Computed values

When Zr6Mn2Au [Immm] is calculated with r²SCAN, the net magnetic moment μ is 0.23 μB per atom.

We ran HSE on TaSbO₅ [C2/c, no. 15] and found that its calculated electronic band gap is 4.40 eV.

We ran r²SCAN on Ca₃Zn₄Ga₄ [Immm, no. 71] and found that its compression modulus is 53 GPa.

We ran r2SCAN+U on K₂Ni(H₂P₂O₇)₂·2H₂O [P1̄, no. 2] and found that its E_above_hull is 0.0 meV per atom and its theoretical density is 2.47 g/cm3.

When TlMn₃Br₈ [R3̄m, no. 166] is calculated with r2SCAN+U+rVV10, the site-resolved magnetic moment (Tl) is -0.10 μB and the site-resolved magnetic moment (Mn) is 4.57 μB.

We ran r2SCAN+U on GaCrTaO₆ [P4₂nm, no. 102] and found that its mean local plus induced spin moment per Cr atom is 2 μB.

When C₁₀H₁₆MnO₉S [P2₁, no. 4] is calculated with HSE, the calculated minimum vertical gap between the valence and conduction bands is 4.41 eV.

When Cs₃TlF₆ [I4/mmm, no. 139] is calculated with r²SCAN, the 5p-projected electron count per Cs site in the occupied bands is 5.9, the occupied Cs 5p band center relative to the valence band maximum is -5.84 eV, the 6s-projected electron count per Tl site in the occupied bands is 0.6, the occupied Tl 6s band center relative to the valence band maximum is -4.53 eV, the 6p-projected electron count per Tl site in the occupied bands is 0.5 and the occupied Tl 6p band center relative to the valence band maximum is -2.49 eV.

We ran HSE on Mn3Ga2Br8 [C2/m] and found that its maximum magnitude of the atomic-sphere moment μ(Mn) is 4.55 μB.

We ran r²SCAN on YFe₆Sn₆ [Immm, no. 71] and found that its Fe-site μ_spin magnitude (incl. SOC) is 2.72 μB.

When CaRhIrGe₂ [I4̄m2, no. 119] is calculated with r²SCAN, the Re ε_r at 633 nm wavelength is 2.4 and the imaginary dielectric function ε_2(633 nm) is 15.

We ran r²SCAN on ScHf₂Zn₂ [Cmcm, no. 63] and found that its EFG tensor eigenvalue V_zz for Sc is -2.26 ×10²¹ V/m², its scandium electric field gradient (EFG) asymmetry parameter is 0.46, its magnitude of the Sc quadrupole coupling constant is 12.0 MHz and its highest NQR transition frequency for Sc is 2.52 MHz.

When Ca₂LaScSe₄ [P2/m, no. 10] is calculated with r2SCAN+rVV10, the occupied Se 4p band centre relative to E_F is -4.51 eV.

When YPd₂Ga₅ [Immm, no. 71] is calculated with r²SCAN, the small-sphere absorption in water over the 400–700 nm range is 13 μm²/μm³ and the small-sphere absorption in water over the 700–1350 nm range is 4.5 μm²/μm³.

We ran HSE on TlThBr₅ [Immm, no. 71] and found that its calculated minimum vertical gap between the valence and conduction bands is 4.39 eV, its calculated band gap in the presence of spin-orbit coupling is 3.80 eV and its calculated min. direct gap (incl. SOC) is 4.20 eV.

When Ta₄WCr [P4/mmm, no. 123] is calculated with r²SCAN, the net magnetic moment μ is 0.00 μB per atom.